Simulation summary

AlCl3 on amorphous InGaZnO4 with 6.9 OH/nm², coverage 0.86 per nm², intact by r2SCAN+rVV10 (remark: one small patch, and a learned potential made the glass; the surface is metastable, as it has a lower form; a bond of the surface opens) => surface deformation energy 1.49 eV, deformation energy of the adsorbate 1.06 eV, interaction term of the adsorption energy, with adsorbate and surface in their deformed geometries -5.51 eV, ΔE_c,nl on adsorption (nonlocal dispersion term) -0.44 eV, change in zero-point vibrational energy on adsorption 0.04 eV, highest harmonic wavenumber of the adsorbate 795 cm^-1
CH3Cl adspecies on the Al termination of CuAl2(001) (theta phase) by RPBE//rev-vdW-DF2 (remark: the same calculation in rev-vdW-DF2 missed its lab check) => E_ads (negative if bound) 0.05 eV, formation energy relative to CH4(g), HCl(g) and H2(g) 0.98 eV
ligand-exchange equilibrium [MoOF4(H2O)] + HF ⇌ [MoOF4(HF)] + H2O in water by ωB97M-V/C-PCM//B3LYP-D4 with no outer waters (remark: not checked against measurements, and ωB97M-V/SMD's mean absolute error on binding constants is 8.1 log units) => log_10 K (25 °C) -7.5
MgO in the rock-salt structure with Be occupying 4 of the 16 Mg sites in the cell, one quasi-random cell, (111) film clamped to the lattice of VN, space group P1, pseudocubic axes a ≤ b ≤ c, single domain at 0 K and fixed strain by PBEsol (remark: the same calculation in r2SCAN+rVV10 missed its lab check; for one orientation of the dopants; r2SCAN+rVV10 misses the rise in permittivity seen in real (Be,Mg)O films) => min. principal dielectric constant (static) 8.85, middle principal value of the diagonalised static permittivity tensor 10.5, static dielectric constant κ along the highest-permittivity principal axis 11.1
a-InGaO (In:Ga = 1:1), O atom (bonded to 1 In and 2 Ga at 1.87 to 2.07 Å), defect-free, quenched sample 3 by r2SCAN with semicore states (remark: such values missed their lab check; a learned potential made the glass) => oxygen-17 quadrupolar coupling C_Q 5.07 MHz
single SnTe sheet adopting the SnS crystal structure, at -1% biaxial strain, in a form with no polar shift, on the polar form's lattice by r2SCAN+rVV10 (remark: not checked against measurements) => E − E_polar 6.21 meV per 4-atom cell
perovskite (SrTiO3)_4 containing 1 substitutional Zr at Ti positions, (001) film at +2% biaxial strain, space group P1, pseudocubic axes a ≤ b by LDA (remark: the same calculation in PBEsol on the r2SCAN+rVV10 structure missed its lab check; for one orientation of the dopants) => ion-clamped dielectric constant in the a direction 5.42, high-frequency relative permittivity ε_∞ in the b direction 5.41, optical permittivity ε_∞ along c 5.62
an isolated pair of neutral Kr and Sn atoms, lowest electronic state found, positive if the Sn end is positive by scalar-relativistic r2SCAN => net electric dipole at a pair distance of 0.7 Å -4.44 D, net electric dipole at a pair distance of 0.8 Å -3.93 D, net electric dipole at a pair distance of 0.9 Å -3.74 D, net electric dipole at a pair distance of 1 Å -3.89 D, net electric dipole at a pair distance of 1.1 Å -4.20 D, net electric dipole at a pair distance of 1.2 Å -4.54 D
gaseous ZrFCl3⁻, doublet, anion of: trichlorofluorozirconium by ωB97X-D3(BJ) => zero point energy (ZPE) 0.129 eV, ω_min (harmonic) 62 cm^-1, highest harmonic vibrational frequency 578 cm^-1
Si(100) 2×1 with both atoms of every dimer bearing one Cl, etch step (*Si)2(*SiCl)SiCl + HCl(g) → (*Si)(*SiCl)SiCl2 + *SiH (HCl breaking the Si-Si back bond), 1.18 nm² cell by r2SCAN+rVV10 (remark: not checked against measurements) => adsorption energy before reaction (negative if bound) -0.16 eV, ΔE_rxn (separated reactants → product) 0.13 eV
bilayer of WSSe (Se-W-S from the bottom) on MoSSe (Se-Mo-S from the bottom) in AbA CbC stacking, sites lettered from the bottom, anions in capitals, strained to a common lattice by rev-vdW-DF2 (remark: not checked against measurements) => potential step ΔV (upper minus lower vacuum) -1316.1 mV, interlayer shear frequency ω_S in the rigid-layer model 13.1 cm^-1, interlayer breathing mode frequency in the rigid-layer approximation 27.9 cm^-1
*CH3C(C)CCH3 → *CH3C(C)CCH2 + *H over Ru(0001) by rev-vdW-DF2 => TS C···H distance (bond cleavage) 1.55 Å, rigid-slab imaginary frequency at the first-order saddle point, given as a positive number 909 cm^-1, net QTAIM charge on the adsorbate in the transition state -0.82 e, E_ZPE(TS) − E_ZPE(IS) -0.13 eV